First-principles data

| Compound | Space group | Case | Method | Remark | Result |
|---|---|---|---|---|---|
| cubic InP | #216 | O_P–S_P complex, charge +1, spin 1/2, about Cs symmetry, nucleus: In with 1 O at 2.31 Å, 2 P at 2.58 Å and 1 S at 2.72 Å, with the most spin | DFT-HSE06 | this charge is never the stable one | N↑ − N↓ in the atom's Voronoi cell 0.157 electrons; PAW-sphere s spin population of the atom 0.080 electrons; integrated p spin density inside the atomic PAW sphere 0.051 electrons |
| amorphous multicomponent oxide with In, Ga and Zn cations in a mole ratio of 1:3:2 | - | O atom (bonded to 2 Ga and 1 Zn; 2.55 Å from the defect) (the higher in coupling of 2 such) at interstitial H (charge -1; as H on metal; nearest metals Ga at 1.8 Å, In at 2.1 Å, Ga at 2.5 Å, Zn at 2.6 Å and Ga at 2.6 Å) | DFT-r2SCAN | such values missed their lab check; a learned potential made the glass; usually not the lowest form at this charge | C_Q(¹⁷O) 5.83 MHz; asymmetry ηQ of the quadrupole coupling tensor 0.47 |
| the reaction H2O* → OH* + H* on Ir(111) precovered with 7.8 CO per nm² | - | 1.03 nm² cell | r²SCAN+rVV10//rev-vdW-DF2 | the same calculation in rev-vdW-DF2 missed its lab check on clean surfaces' barriers; the layer rearranges into a higher form than its reference, and a lower one may exist; it binds differently on the clean surface | ΔETS relative to the clean surface (gas-phase reference for both) 0.28 eV |
| GeSe2 (amorphous) | - | reaction Ge-Se + H2O → Ge-OH + H-Se of one molecule with one Ge-Se bond, representative scissile bond of 2.39 Å, attacked Ge center 4-fold coordinated by Se, departing Se 2-fold by Ge with a bond angle of 78° | rev-vdW-DF2 on r²SCAN+rVV10 geometries | not checked against measurements; a learned potential made the glass | energy of the pre-reaction complex relative to the gas-phase molecule and the bare glass -0.38 eV |
| NbCl5* → NbCl4* + Cl* over Si-terminated NbSi2(10-12) in the presence of 6.5 CH3 per nm² | - | slab cell with a surface area of 1.53 nm² | harmonic transition-state theory on RPBE//rev-vdW-DF2 | the surface itself rearranges; the layer rearranges into a higher form than its reference, and a lower one may exist; may include a further rebuilding of the surface; getting through the layer probably has a higher barrier; may be too fast, as any rise to the separated fragments isn't counted | log10(reaction probability per collision from the gas) at 300 °C, site blocking by the layer ignored -34.0 |
| amorphous InGaZnO4 cooled from the melt at 3 K/ps | - | Zn atom (bonded to 5 O; 3.79 Å from the defect) at an O vacancy (charge +2; the missing O was bonded to 2 In, 1 Ga and 1 Zn; nearest metals Zn at 2.3 Å, Ga at 2.3 Å, In at 2.4 Å, In at 2.4 Å and Zn at 3.7 Å) | LAK on r²SCAN geometries | such values missed their lab check; a learned potential made the glass | nuclear quadrupole coupling constant C_Q of ⁶⁷Zn -34.8 MHz |
| orthorhombic HfSi2 | #63 | free-standing (110) slab, 0.47 nm thick,, 8 atomic layers, symmetric Si termination, as-cut d12 = 0.38 Å to the subsurface Si layer, T = 300 K, I ∥ [1-10] | PBEsol + non-self-consistent spin-orbit coupling on rescaled r²SCAN geometries | not checked against measurements | ballistic conductance per unit width at E − EF = -0.2 eV 2.13 G₀/nm; ballistic conductance per unit width at E − EF = -0.1 eV 2.12 G₀/nm; ballistic conductance per unit width at E − EF = +0.1 eV 2.45 G₀/nm; ballistic conductance per unit width at E − EF = +0.2 eV 2.64 G₀/nm |
| gaseous Cr(PF3) | - | name: (trifluorophosphine)chromium | binary-encounter-Bethe (BEB) theory on G0W0 levels//ωB97X-D3(BJ) | not checked against measurements | maximum total electron-impact ionization cross section 11.3 Å²; peak position of the electron-impact ionization cross section 91 eV |
| orthorhombic Si2N2O | #36 | Al_Si–O_N complex, minimum-energy configuration at every charge state | DD-r²SCAN | not checked against measurements | (0/1+) CTL above the VBM 0.92 eV; pressure derivative of the (+1/0) level position above the valence-band maximum 11 meV/GPa; linear pressure coefficient of E_CBM − ε(+1/0) 52 meV/GPa |
| gas-phase protonolysis MoO2Br2 + CH3C(O)OH → MoO2(CH3C(O)O)Br + HBr | - | - | ωB97M-V//ωB97X-D3(BJ) | this method missed its lab check on activation energies | ΔH‡(298 K) relative to separated reactants on the singlet surface 26.6 kJ mol⁻¹ |
| reaction CHCHCHCHCH* + O* → CHCHCHCHC* + OH* on the Pt(111) surface | - | - | RPBE//rev-vdW-DF2 | - | ETS − EIS, with the reactants adsorbed separately as the initial state 1.28 eV |
| rutile-phase TiO2 in which, per 16 formula units, V occupies 4 of the Ti sites and 1 Ti site is left empty | - | lowest in energy of the configurations sampled, zero-stress C2 structure, undistorted rutile axes a ≤ b, monodomain at 0 K with strain held fixed | r²SCAN+rVV10 with PBEsol's Born charges and ε∞ | this method missed its lab check; functionals disagree on how polar it is; the cell is polar, so this may be a frozen ferroelectric's response; undoped rutile TiO2 comes out much too soft | lowest principal static k-value 147; middle principal value of the diagonalised static permittivity tensor 179; maximum static dielectric eigenvalue ε_max 200 |
| bare α-quartz SiO2(0001), closed by siloxane bridges | - | etch step (*O)3SiF + HF(g) + H2O(g) → (*O)2SiF2 + *OH + H2O(g) (HF breaking the Si-O back bond, with H2O as the proton's relay; once the site has reacted with 1 HF), 1.44 nm² cell | transition-state theory on HSE06-D3(BJ)//r²SCAN+rVV10 with a CCSD(T) cluster correction | r2SCAN+rVV10 missed its lab check on barriers; the products lie above the transition state | base-10 logarithm of the first-order rate constant in s⁻¹ for reaction of the adsorbed reactant at 25 °C -0.5; base-10 logarithm of the first-order rate constant in s⁻¹ for reaction of the adsorbed reactant at 250 °C 4.5; base-10 logarithm of the first-order rate constant in s⁻¹ for reaction of the adsorbed reactant at 600 °C 7.1 |
| unpassivated (110) face of rutile-structured GeO2 | - | ordered monolayer of the amine C18H39N (R-NH2 → RNH2*, R = octadecyl), surface density 3.74 molecules per nm², 2 in each cell | BEEF-vdW on rev-vdW-DF2 geometries | this kind of calculation missed its lab check; sensitive to the slab's thickness; such changes were mostly too negative | surface-dipole contribution to the work function change on coating (vacuum-level step, no band bending) -3.23 eV |
| PH3 adsorbed on AlN(10-10) with one NH2 on each top Al and one H on each top N | - | adsorbed as the whole molecule, 1.08 per square nanometre | r²SCAN+rVV10 | - | E_def(surface) 0.00 eV; E_def(adsorbate) 0.00 eV; interaction energy (E_int) of the distorted fragments, adsorbate and surface -0.25 eV; adsorption energy contribution from nonlocal vdW correlation -0.14 eV; adsorption-induced change in zero-point energy 0.04 eV; highest harmonic wavenumber of the adsorbate 2399 cm⁻¹ |
| niobium interstitial in amorphous TiSi | - | largest-void insertion with ionic relaxation, mean of the per-site values | DFT-r2SCAN | not checked against measurements; a learned potential made the glass | dissolution energy relative to bulk Nb -0.08 eV |
| Zr(NMe2)4 adsorbed on hydroxylated wurtzite ZnO(0001), with 5.6 bridging OH per nm² | - | adsorbed as the whole molecule, 0.92 per square nanometre | ωB97M-V//r²SCAN+rVV10 | not checked against measurements; the slab has an unscreened polarization field; a bond of the surface opens | E_ads (negative for stable adsorption) -3.49 eV |
| reaction 1/2 [Cu(Me-amd)]2(g) → Cu(s) + CH3NCCH2(g) + HCN(g) + 3/2 H2(g) | - | Me-amd: N,N'-dimethylacetamidinate | ωB97M(2) with measured sublimation enthalpies | the same calculation in ωB97M-V missed its lab check | enthalpy change of the reaction at 298 K 2.96 eV |
| baddeleyite-type HfO2 | - | Y_Hf–Li_i complex, charge -1, spin 1/2, about C1 symmetry, nucleus: Y with 7 O at 2.16 to 2.33 Å, part of the defect, 3.51 Å from the atom with the most spin | r²SCAN on HSE06 geometries | hardly checked against measurements for such a metal; this charge is never the stable one; the isotropic part lacks core polarization | isotropic hyperfine constant a of yttrium-89 0.25 MHz; A_dip(⁸⁹Y) (A∥ = A_iso + 2A_dip) -0.06 MHz |
| InSb (F-43m) with Ga on 3.12% of the In sites (4.5×10²⁰ cm⁻³) | - | periodic array of neutral dopants, at the undoped r2SCAN+rVV10 lattice, no spin-orbit coupling | DFT-r2SCAN | not checked against measurements | CB velocity ratio (doped/undoped, corrected for zone folding, at the EF expected for 1 e⁻ per dopant) 1; spectral weight retained by the unfolded CB at the energy that one electron per dopant would fill it to 99 %; fraction of conduction-band weight on gallium at the level one electron per dopant would fill to 2.7 %; projection of the pristine host conduction band onto the atom the dopant replaces, at the Fermi energy assuming one electron per dopant 1.8 % |
| the reaction Si2Cl6* → 2 SiCl3* on Si-terminated NiSi2(111) precovered with 15.6 Ni per nm² | - | 1.15 nm² cell | rev-vdW-DF2 | this method missed its lab check on clean surfaces' barriers; only an estimate, as no saddle converged; further bonds break past the saddle | activation energy (Ea) relative to the adsorbed reactant state 0.22 eV; activation barrier for the back reaction starting from separately adsorbed products 2.69 eV; transition-state energy referenced to the vapour-phase reactant -0.81 eV |
| amorphous multicomponent oxide with In, Ga and Zn cations in a mole ratio of 2:3:1 | - | O atom (bonded to 1 In and 2 Ga at 1.88 to 2.19 Å), quenched sample no. 4, free of defects | LAK on r²SCAN geometries | such values missed their lab check; a learned potential made the glass | C_Q(¹⁷O) 5.76 MHz |
| ferromagnetic Ni(100) slab with one Pd-for-Ni substitution 1.7 Å below the surface | - | - | rev-vdW-DF2 | this method missed its lab check on pure metals | E_sub (Pd from Pd(s), Ni to FM Ni(s)) 0.30 eV; solute segregation energy (zero at the corresponding site 5.2 Å deep, negative where this site is more stable) 0.06 eV |
| bare tetragonal W2N(001), of the β-Mo2N type | - | ordered monolayer of the thiol C4H10S (R-SH → RS* + ½ H2, R = butyl), surface density 3.64 molecules per nm², 2 in each cell | rev-vdW-DF2 | this kind of calculation missed its lab check; such changes were mostly too negative | work function change upon coating -0.89 eV |
| wz-Zn0.67Mg0.33O with Si and compensating vacancies on 2.08% and 2.08% of the cation lattice sites, respectively | - | 0 GPa, Zn30Mg16SiO48 quasirandom supercell, single configuration | DFT-r2SCAN | not checked against measurements | kt² 12.6 % |
| clean TiN(100) | - | Zr atom (in C6H18N3Zr; bonded to 3 N, and to N of the surface) of the adsorbed product of the step Zr(NMe2)4 → Zr(NMe2)3* + NMe2*, adsorbate coverage of 0.86 per nm² | PBEsol ΔSCF on r²SCAN+rVV10 geometries | not checked against measurements; the program warned about the relaxation's electronic state; the product may have lower forms; less sure for a transition metal in a compound | core-level Zr 3d5/2 binding-energy shift (relative to Zr bonded to 4 N in gaseous Zr(NMe2)4, after adding the adsorbate-free surface's work function) -2.14 eV |
| the third transition state in the aqueous cleavage of the Si-Si bond of SiF3-Si(SiH3)2GeH3 (a cluster model of SiGe) by F⁻ | - | 3 further explicit waters, etchant at 1 mol/L, associative path; at this point: Si-Si breaks | B3LYP-D4/C-PCM | the vibrations don't confirm a saddle | Si–Si_LG distance (LG: leaving group) 3.667 Å; imaginary-mode frequency νi (magnitude) 28 cm⁻¹ |
| monoclinic Ga2O3 | - | Si_Ga–Zn_Ga complex, +1 charge state, spin-1/2, at Ga sites with 4 and 4 O neighbors at average distances of 1.84 and 1.84 Å respectively, near-C1 symmetry | r²SCAN on HSE06 geometries | - | N↑ − N↓ summed over all Ga atoms -0.02 electrons; N↑ − N↓ summed over all O atoms 1.01 electrons; N↑ − N↓ summed over all Si atoms 0.00 electrons; N↑ − N↓ summed over all Zn atoms 0.01 electrons |
| sublimation Al2(C17H32N3)2(OMe)2(Me)2(s) → Al2(C17H32N3)2(OMe)2(Me)2(g) (C17H32N3 has SMILES CCN(CC)C(=NC1CCCCC1)[N-]C1CCCCC1) | - | molecular solid, space group: C2/c, formula units per primitive cell: 2 | r²SCAN-D4//rev-vdW-DF2 | the same calculation in rev-vdW-DF2 missed its lab check on differences between like compounds | vibrationless sublimation energy Δ_subE at 0 K 183.1 kJ mol⁻¹; ΔH_sub(298 K) 183.1 kJ mol⁻¹; D4 dispersion correction to the static sublimation energy 135.7 kJ mol⁻¹ |
| Σ3 (111)[1-10] symmetric tilt grain boundary of CsCl-structured NiAl with substitutional Mg on Ni sites | - | areal solute density 1.76 atoms/nm² | r²SCAN + Landauer transport | this method missed its lab check on pure metals' clean boundaries; may not be converged | excess specific resistance relative to the clean boundary 0.053 fΩ m²; specific resistance (resistance × area) 0.752 fΩ m²; mean electron reflection probability 44.8 %; conductance per area from the Landauer formula 0.5960 ×10¹⁵ S/m² |
| polar Pca2₁ ZrO2 with anion-site N at 3.12% and charge-compensating O vacancies at 1.56% of the O sites | - | clamping: polar-phase (111) plane at 0% biaxial strain, orientation: lowest in energy for this phase, cell: Zr32O61N2 | r²SCAN+rVV10 | - | average Bader charge of Zr 2.67 e; average Bader charge of O -1.35 e; average Bader charge of N -1.69 e |
| a-HfF4 | - | ligand transfer F* + TiCl4 → Cl* + TiFCl3, which hands Cl to a top Hf atom (originally bonded to 6 F), 1.39 nm² slab cell | rev-vdW-DF2//r²SCAN+rVV10 | r2SCAN+rVV10 missed its lab check on barriers; a higher saddle may lie on the way; a lower path may exist; one site of one small amorphous model | activation barrier relative to the adsorbed state 0.08 eV; energy of the transition state relative to the isolated reactants -0.50 eV; reverse activation energy from the adsorbed products 0.02 eV |